cubic Laves phase ZrW2(100)/tetragonal BaMoO4(001) by r2SCAN+rVV10 → shortest interatomic distance across the interface 2.05 Å, interface dipole (ID) 0.33 eV
P4/mmm MnPt(110) on Pnma BiF3(101) by r2SCAN+rVV10 → shortest interatomic distance across the interface 1.97 Å, interface dipole (ID) -0.86 eV